Calculated properties

With PBE, we obtain for MnBO3 (space group No. 167) a net magnetic moment μ of 0.80 μB per atom.
With PBE, we obtain for ZrSiC2 (space group P63mc) an effective mass of electrons of 0.49 mₑ.
With PBE, we obtain for In3Au5O4 (space group C2/m) a volume per atom of 20.0 Å3/atom.
With MACE-MPA-0 (machine-learned potential), we obtain for Ta2Nb5C7 (space group No. 12) a shear modulus (VRH average) of 189.1 GPa and a Young's modulus (Voigt–Reuss–Hill average) of 480.1 GPa.
Calculations on La2NiTi3O10 (space group No. 119) (+3% (110) biaxial strain, out-of-plane dimension fixed) with PBEsol yield a density of electronic states g(E) within roughly 0.4 eV on either side of the Fermi level of 0.222 states/eV per atom, a total energy per atom referenced to zero strain of 20.59 meV/atom and a mean in-plane stress σ∥ (positive = tensile) of 9.340 GPa.
Calculations on YBiO2Te (space group I4mm) with MACE-MPA-0 (machine-learned potential) yield an elastic stiffness coefficient c44 of 16.19 GPa, a VRH Poisson's ratio of 0.324, a polycrystalline longitudinal sound velocity of 3.970 km s⁻¹, a vt (polycrystal) of 2.027 km s⁻¹ and a Debye temperature derived from elastic moduli of 248.2 K.
With CHGNet 0.3.0 (machine-learned potential), we obtain for NaLiSO (space group P3m1) (at 5 GPa) a volume per atom of 14.3 Å3/atom.
With GW (G0W0 from PBEsol), we obtain for wurtzite magnesium telluride (space group No. 186) ((0001) biaxial strain, ε = -2.4%) a calculated electronic band gap of 3.67 eV. Experiment gives unstrained MgTe (β, wurtzite, P63mc) a band gap of 3.49 eV (direct).